1. RbMnScF6 [Ima2]: DFT-r2SCAN density 3.09 g/cm³, energy above competing phases 31 meV/atom, cohesive energy 5.02 eV/atom
2. Li₂CaF₄ [#129]: DFT-r2SCAN density 2.90 g/cm³, energy above competing phases 47 meV/atom, cohesive energy 4.84 eV/atom